Calculated properties

Crystal & Symmetry & Case & experiment & Method & Remark & Result \\
\hline
Y$_3$Rh$_2$PdIn$_3$(10-10) slab & P-62m & 19.4 Å thick layer & - & r2SCAN & - & average nearest-neighbor distance ⟨d$_{NN}$⟩ 2.820 Å; z$_{max}$ − z$_{min}$ of the slab's atomic positions 17.95 Å; shortest interatomic distance 2.731 Å \\
zircon-type HfSiO$_4$ & - & Ir$_{Si}$ defect, on 1 of 8 sublattice sites & - & MS-B86bl & - & M$_{tot}$ per cell 0.999 μ_B; largest atomic spin magnetic moment 0.646 μ_B \\
Sc$_4$CSe$_3$ & Cmmm & neutral V$_{Sc}$ defect (12-fold site), supercell of 32 atoms & - & r2SCAN & doubtful: a label or description may not fit the structure that was computed & avg. 1NN radial relaxation around the defect (+ outward, − inward) 0.266 Å \\
NiSnSb(010) slab & Pmn2$_1$ & 10.9 Å thick layer & - & PBEsol & - & electron work function 4.40 eV \\
Ga2Al4As5Sb & R3 & Zn substituting for Ga (next to 4 As), 1 in 8 & - & PET-MAD-S 1.6+D3(BJ) (machine-learned potential) & - & substitutional energy 0.44 eV \\
HfTiAg$_2$ & P4mm & Mo$_{Hf}$ defect, on 1 of 8 sublattice sites & - & r2SCAN+D3(BJ)-ATM+SOC & doubtful: it includes the strain energy of another functional's geometry & substitutional energy 1.38 eV \\
V9Mo2 & C2/m & (110) surface, 4.0 Å film & - & rev-vdW-DF2 & - & electron work function 4.27 eV \\
Sr3Al2Ge2 & Immm & (010) surface, 7.2 Å film & - & r2SCAN & - & density of electronic states g(E) within roughly 0.2 eV on either side of the Fermi level 0.568 states/eV per atom \\
Sn$_2$Ge$_3$SeTe$_4$ & Imm2 & - & - & PBEsol & - & a-axis length 4.211 Å; length of lattice vector b 5.998 Å; unit-cell edge length c 21.50 Å; volumetric mass density 6.389 g/cm3; average nearest-neighbor distance ⟨d$_{NN}$⟩ 2.880 Å; shortest interatomic distance 2.711 Å \\
TiTaW2 & F-43m & (110) surface, 4.5 Å film & - & r2SCAN & - & density of electronic states g(E) within roughly 0.2 eV on either side of the Fermi level 1.325 states/eV per atom \\
CdZnS$_2$(010) slab & Pmc2$_1$ & 13.8 Å thick layer & - & HSE06 & - & VBM depth below vacuum 6.48 eV \\
NaLi$_2$AgIn$_2$Ga$_2$S$_8$ & C2 & - & - & PBEsol & - & cell volume per atom 22.6 A^3/atom \\
Ba$_2$GaBi$_5$ & I4mm & Sn$_{Bi}$ defect (12-fold site), on 1 of 20 sublattice sites & - & TM & doubtful: it includes the strain energy of another functional's geometry & substitutional energy -0.14 eV \\
MgSc4PdCu2 & R-3m & (11-20) surface, 11.7 Å film & - & HSE12s & - & density of electronic states g(E) within roughly 0.2 eV on either side of the Fermi level 0.685 states/eV per atom \\
CaAgAsO4 & I-4 & - & - & PBEsol & - & ε(0) 7.9 \\
Ge$_5$Si$_7$ & P-4m2 & - & - & evGW@r2SCAN & - & calculated widest band gap in the vicinity of the Fermi level 0.861 eV; calculated electronic gap between occupied and empty levels 0.861 eV \\
ZrTiPt2Si2 & P-4m2 & - & - & DD-r2SCANH & - & calculated widest band gap in the vicinity of the Fermi level 1.550 eV; calculated electronic gap between occupied and empty levels 1.550 eV \\
YRh$_2$Sn & P4/mmm & neutral V$_{Sn}$ defect, supercell of 32 atoms & - & PBEsol & - & density of electronic states g(E) within roughly 0.4 eV on either side of the Fermi level 0.434 states/eV per atom \\
SrMgPd$_4$Sn$_2$ & R-3m & - & - & r2SCAN+D3(BJ)-ATM & - & density of electronic states g(E) within roughly 0.2 eV on either side of the Fermi level 0.423 states/eV per atom \\
YCo2AlC & Cmcm & - & - & r2SCAN+SOC & - & density of electronic states g(E) within roughly 0.4 eV on either side of the Fermi level 0.571 states/eV per atom \\
D019 WIr3 & P63/mmc & (10-11) surface, 9.7 Å film & - & HSE06 & - & electron work function 4.82 eV \\
Zr$_3$VS$_8$ & R-3m & nanosheet, 2 ML & - & rVV10 & - & net magnetization 0.08 μB/atom \\
RbSb(001) slab & P2$_1$2$_1$2$_1$ & 19.1 Å thick layer & - & r2SCAN+rVV10 & doubtful: it includes the strain energy of another functional's geometry & surface energy σ 0.23 J/m² \\
Tl6SI4 & P4/mnc & Te substituting for I, 1 in 16 & undoped Tl6SI4 (P4/mnc): band gap = 2.04 eV (direct) & LDA & - & calculated widest band gap in the vicinity of the Fermi level 1.339 eV; calculated electronic gap between occupied and empty levels 0.000 eV \\
Au3SnP7 & P21/m & Al substituting for Sn, 1 in 4 & - & HSE06 & - & calculated widest band gap in the vicinity of the Fermi level 0.425 eV; calculated electronic gap between occupied and empty levels 0.000 eV \\
Cu2GeS3TeZn & Cm, #8 & neutral Zn vacancy, 32-atom supercell & - & HSE06 & doubtful: the run may have ended in a false, metastable or unconverged electronic or spin state & calculated widest band gap in the vicinity of the Fermi level 1.002 eV; calculated electronic gap between occupied and empty levels 0.000 eV \\
ZnCd$_3$Se$_4$ & Amm2 & - & - & Stillinger-Weber (force field) & - & energy relative to the composition-weighted average of ZnSe and CdSe in their P42/mnm forms 11.38 meV per atom \\
VRh$_2$Ga & P4/mmm & - & - & PET-OMat-S (machine-learned potential) & without LO-TO splitting & highest-frequency Γ mode without LO–TO splitting 274 cm-1 \\
wurtzite InP & P63mc & Hg substituting for In, 1 in 24 & - & LDA & doubtful: it includes the strain energy of another functional's geometry & substitutional energy 1.26 eV \\
W2S3Te & C2/m & sheet, 2 layers & - & BEEF-vdW & - & electron affinity (EA) 3.57 eV \\
SrCa$_2$In$_2$Ge & Cmcm & - & - & PBEsol & - & heat of formation -0.52 eV per atom \\
AgIn3As2Se2 & P-4m2 & neutral As vacancy, 32-atom cell, from the pure elements & - & r2SCAN & - & defect formation energy 2.88 eV \\